HSE06 predicts that V_Au^0 in AuNaSe2 [P2_1/c] (periodic cell with 32 atoms) has a calculated widest gap near the Fermi level of 0.592 eV, a calculated gap between filled and empty levels of 0.389 eV, a net spin moment of the cell of 1 μB and a largest spin moment on one atom of 0.250 μB.

SCAN gives V_Mo^0 in LiMo3O8Y [P3m1] (periodic cell with 26 atoms) a calculated widest gap near the Fermi level of 0.837 eV and a calculated gap between filled and empty levels of 0.837 eV.

rSCAN gives Au_Ta in Ba2LaO6Ta [R-3] (substituted fraction x = 1/4) a calculated widest gap near the Fermi level of 2.313 eV and a calculated gap between filled and empty levels of 2.313 eV.

HSE06 predicts that Pd_Li in lithium rubidium molybdate [Cc] (substituted fraction x = 1/4) (remark: doubtful) has a calculated widest gap near the Fermi level of 2.845 eV.

DD-RSH-CAM gives As_Se (site 2 of 2) in ordered Mg0.5Zn0.5Se [Pmc2_1] (substituted fraction x = 1/16) (remark: doubtful) a calculated widest gap near the Fermi level of 1.734 eV.

LC-ωPBE+SOC predicts that AlBIn2Sb4 [Pmm2] has a calculated widest gap near the Fermi level of 4.290 eV and a calculated gap between filled and empty levels of 4.290 eV.

HISS gives Hg_Cd (next to 4 S) in Cd2S2TeZn [P3m1] (substituted fraction x = 1/8) a calculated widest gap near the Fermi level of 0.779 eV and a calculated gap between filled and empty levels of 0.779 eV.

HSE06 predicts that Cd6STe5 [C222] has a calculated widest gap near the Fermi level of 1.503 eV and a calculated gap between filled and empty levels of 1.503 eV.

GAM predicts that a sheet of RhAlCl6 has a calculated widest gap near the Fermi level of 2.014 eV and a calculated gap between filled and empty levels of 2.014 eV.

r2SCAN gives V_S^0 (site 4 of 5) in ordered CdS0.625Te0.375 [Cm] (periodic cell with 32 atoms) a calculated widest gap near the Fermi level of 0.716 eV and a calculated gap between filled and empty levels of 0.716 eV.

PBEsol gives B substituting for Al (site 2 of 3) in InAl5N4As2 [R3] (1 in 10) a calculated widest gap near the Fermi level of 0.341 eV and a calculated gap between filled and empty levels of 0.341 eV.

DD-RSH-CAM gives Tl_i^0 in BaIO6Tl [P312] (periodic cell with 27 atoms) (remark: doubtful: a hybrid seldom loses a moment, so this one has probably kept a false state from its start) a calculated widest gap near the Fermi level of 1.645 eV, a calculated gap between filled and empty levels of 0.000 eV, a net spin moment of the cell of 0.000 μB and a largest spin moment on one atom of 0.002 μB.

PBEsol predicts that Sb substituting for Ge in Zn2SnGeN4 [I-4] (1 in 5) has a calculated widest gap near the Fermi level of 0.503 eV and a calculated gap between filled and empty levels of 0.000 eV.

PBEsol predicts that V_Cu^0 in a sheet of copper metagermanate (periodic cell with 30 atoms) (remark: not the ground state) has a calculated widest gap near the Fermi level of 1.087 eV and a calculated gap between filled and empty levels of 0.042 eV.

SOGGA gives S substituting for Se in Sr2Mn2OSe2F2 [I4/mmm] (1 in 8) a calculated widest gap near the Fermi level of 0.450 eV and a calculated gap between filled and empty levels of 0.450 eV.

PBE0 predicts that V_As^0 in AsP2Rb2 [Fmmm] (periodic cell with 30 atoms) has a calculated widest gap near the Fermi level of 1.202 eV, a calculated gap between filled and empty levels of 1.202 eV, a net spin moment of the cell of 1 μB and a largest spin moment on one atom of 0.147 μB.

HSE06 gives Sb_S in Cu3S3SeV [R3m] (substituted fraction x = 1/12) a calculated widest gap near the Fermi level of 1.387 eV and a calculated gap between filled and empty levels of 0.000 eV.

r²SCAN+rVV10 gives ordered Rb1.5Na0.5WO4 [P-3m1] a calculated widest gap near the Fermi level of 5.594 eV and a calculated gap between filled and empty levels of 5.594 eV.

BEEF-vdW gives I_Se (site 1 of 2) in ordered PbS0.625Se0.375 [P-1] (substituted fraction x = 1/6) a calculated widest gap near the Fermi level of 0.343 eV and a calculated gap between filled and empty levels of 0.000 eV.

HSE06 predicts that Cs_Ba (site 2 of 2) in Ba2Bi2O7 [Imma] (substituted fraction x = 1/8) has a calculated widest gap near the Fermi level of 1.528 eV and a calculated gap between filled and empty levels of 0.000 eV.

In the lab, undoped AlN (zinc blende, F-43m) shows a band gap of 5.34 eV (indirect). DD-RSH-CAM predicts that Au substituting for Al in AlN [F-43m] (1 in 16) has a calculated widest gap near the Fermi level of 2.809 eV, a calculated gap between filled and empty levels of 0.000 eV, a net spin moment of the cell of 2 μB and a largest spin moment on one atom of 0.430 μB.

r²SCAN+rVV10 predicts that V_O^0 (site 1 of 7) in CdMg3O7Zn3 [Cm] (periodic cell with 28 atoms) has a calculated widest gap near the Fermi level of 1.978 eV and a calculated gap between filled and empty levels of 1.978 eV.

In experiments on undoped SnO2 (rutile, P42/mnm), the band gap is 3.7 eV. DD-r²SCANH gives Zr substituting for Sn in rutile SnO2 [P42/mnm] (1 in 16) a calculated widest gap near the Fermi level of 4.297 eV and a calculated gap between filled and empty levels of 4.297 eV.

PBEsol0 gives S_Cl in Br2Cl2Re [Immm] (substituted fraction x = 1/12) a calculated widest gap near the Fermi level of 1.626 eV, a calculated gap between filled and empty levels of 1.626 eV, a net spin moment of the cell of 1 μB and a largest spin moment on one atom of 1.351 μB.

HSE06 gives CsHgNaTe2 [C2/m] a calculated widest gap near the Fermi level of 2.434 eV and a calculated gap between filled and empty levels of 2.434 eV.

DD-r²SCANH gives Li2O6PdTe [R3] a calculated widest gap near the Fermi level of 4.317 eV and a calculated gap between filled and empty levels of 4.317 eV.

HSE06 predicts that O_i^0 in ferrous dititanate [Cmcm] (periodic cell with 48 atoms) has a calculated widest gap near the Fermi level of 0.852 eV, a calculated gap between filled and empty levels of 0.723 eV, a net spin moment of the cell of 26 μB and a largest spin moment on one atom of 4.096 μB.

HSE06 gives Sb_Se in Cd5MgS5Se [P3m1] (substituted fraction x = 1/4) (remark: doubtful: the k-mesh, or the interpolation on it, may be too coarse) a calculated widest gap near the Fermi level of 0.760 eV, a net spin moment of the cell of 0.000 μB and a largest spin moment on one atom of 0.000 μB.

B1WC predicts that a neutral Sb-on-Bi antisite in K2Ca2SbBi [P4mm] (24-atom cell) has a calculated widest gap near the Fermi level of 1.948 eV and a calculated gap between filled and empty levels of 1.948 eV.

PBEsol predicts that a neutral In vacancy in In2GaAlAs4 [P-4m2] (32-atom cell) has a calculated widest gap near the Fermi level of 0.262 eV and a calculated gap between filled and empty levels of 0.000 eV.

HSE06 predicts that Ag2ZnSnS4 [I-42m] has a calculated widest gap near the Fermi level of 1.452 eV and a calculated gap between filled and empty levels of 1.452 eV.

HSE06 gives Mo_Fe in rhombohedral bismuth iron oxide (substituted fraction x = 1/6) a calculated widest gap near the Fermi level of 1.671 eV, a calculated gap between filled and empty levels of 1.483 eV, a net spin moment of the cell of 2 μB and a largest spin moment on one atom of 4.077 μB.